| Compound | Space group | Theory | R(450 nm) [%] | R(550 nm) [%] | R(633 nm) [%] | R(650 nm) [%] |
|---|---|---|---|---|---|---|
| ScRhP | Pnma | DFT (r2SCAN) | 47 | 43 | 48 | 49 |
| RhIr2Al8 | Immm | DFT (r2SCAN) | 43 | 43 | 49 | 50 |
| AuNiZn$_4$ | #12 | DFT (r2SCAN) | 61 | 59 | 57 | 57 |
| NPtSr | #131 | DFT (r2SCAN) | 23 | 33 | 50 | 53 |